According to MACE-MPA-0 (machine-learned potential), a neutral Pt vacancy (next to 6 Hf, 2 Pt and 4 Si) in HfPtSi in P2_1/m, no. 11 (relative to the pure elements, supercell of 36 atoms) has a defect formation energy of 2.68 eV.
According to r²SCAN, TaW2S3Se3 in Cm has a density of states within about 0.2 eV of the Fermi level of 0.303 states/eV per atom.
According to r²SCAN, an Ag-on-Mg substitution in α-Mg2C3 (1/16 substitution) has a lattice constant a of 5.305 Å, a lattice constant b of 6.482 Å, a lattice constant c of 3.673 Å, a mean distance from the doped site to its 5 nearest neighbours of 2.399 Å and a change in volume per atom of 0.831 %.
According to r²SCAN, Ni3Sb in Pm-3n has a lattice constant a of 4.678 Å.
At the SCAN+rVV10 level, InGa4NAs4 in R3m, no. 160 shows a theoretical gap between filled and empty levels of 0.000 eV.
In the lab, undoped SrHfO3 (cubic perovskite, Pm-3m) shows a band gap of 6.1 eV. At the r²SCAN level, Sb substituting for Hf in SrHfO3 in R-3c (1 in 6) shows a theoretical widest gap near the Fermi level of 3.175 eV and a theoretical gap between filled and empty levels of 0.465 eV.
According to r²SCAN, a neutral Pd vacancy (site 1 of 2) in FePd3 in I4/mmm, no. 139 (32 atoms/cell) has a density of states within about 0.4 eV of the Fermi level of 0.655 states/eV per atom, a spin polarisation near the Fermi level of -40.08 %, a net spin moment of the cell of 33.43 μB and a largest spin moment on one atom of 3.484 μB.
According to r²SCAN, the (10-10) surface of ScPd6Sn2 in P-62m, no. 189 (12.9 Å thick film) has a work function of 4.67 eV.
At the r²SCAN level, the (10-10) surface of IrF3 in R-3c, no. 167 (7.1 Å thick film) shows a surface energy of 1.64 J/m2.
At the HSE06 level, the (001) surface of MgHfSb in P4/nmm, no. 129 (14.7 Å thick film) shows a density of states within about 0.2 eV of the Fermi level of 0.237 states/eV per atom.
At the SevenNet-l3i5 (machine-learned potential) level, La3ZnAl3Si2 in P-62m shows a shear modulus (Hill average) of 21.04 GPa, a Young's modulus (Hill average) of 57.04 GPa, an elastic constant C11 of 76.25 GPa, an elastic constant C12 of 52.30 GPa, an elastic constant C13 of 59.72 GPa and an elastic constant C33 of 116.0 GPa.
At the PBEsol level, the (001) surface of GeO2 in Pnma, no. 62 (12.2 Å thick film) shows an ionization energy of 7.18 eV.
According to HSE06+D3, ZrSnS4 in C2/c, no. 15 has a lattice constant a of 12.15 Å, a lattice constant b of 7.372 Å, a lattice constant c of 6.328 Å, a density of 3.963 g/cm³, a mean distance to the nearest neighbour of 2.521 Å and a β of the conventional cell of 91.04 °.
Experiment gives NiSi (Pnma) a work function of 4.82 eV. According to r²SCAN, the (110) surface of NiSi in Pmmn, no. 59 (8.8 Å thick film) has a work function of 4.83 eV.
According to r²SCAN, the (101) surface of Ta5W4Mo in P4/mmm, no. 123 (12.6 Å thick film) has a work function of 4.00 eV.
According to r²SCAN, the (100) surface of Ba6PdAg5 in Cmmm (8.4 Å film) has a mean distance to the nearest neighbour of 3.348 Å, a distance between the film's outermost nuclei of 5.915 Å and a shortest distance between two atoms of 3.162 Å.